RbNiIrCl6 [P312] was studied in r2SCAN+U+rVV10, where its average spin moment per Ni atom including induced moments equals 2 μ_B.
Within DFT-r2SCAN, CoGe [Pnma] (remark: With all its spins parallel, the crystal lies 55 meV per spin above this order in r2SCAN, which is far less than in the model. So its spins don't follow the model, and none of these values can be relied on) is found to have an average spin moment per Co atom including induced moments of 0.78 μ_B.
Within DFT-r2SCAN, Fe<sub>4</sub>Ni<sub>4</sub>PdS<sub>8</sub> [F-43m] is found to have an average spin moment per Fe atom including induced moments of 3.4 μ_B.
Within DFT-r2SCAN, As<sub>2</sub>CoSr [Cmcm] (remark: With all its spins parallel, the crystal lies 9.9 meV per spin above this order in r2SCAN, which is far less than in the model. So its spins don't follow the model, and none of these values can be relied on) is found to have an average spin moment per Co atom including induced moments of 0.80 μ_B.
Cr<sub>2</sub>Na<sub>2</sub>S<sub>6</sub>Sb [C2/m] was studied in DFT-r2SCAN, where its average spin moment per Cr atom including induced moments equals 2.5 μ_B.
VSb2O5 [Pnma] was studied in r2SCAN+U, where its average spin moment per V atom including induced moments equals 1 μ_B.
B<sub>2</sub>CoO<sub>4</sub> [C2/c] was studied in r2SCAN+U, where its average spin moment per Co atom including induced moments equals 3 μ_B.
Within r2SCAN+U, NbO<sub>4</sub>V [P2<sub>1</sub>/c] is found to have an average spin moment per V atom including induced moments of 2 μ_B.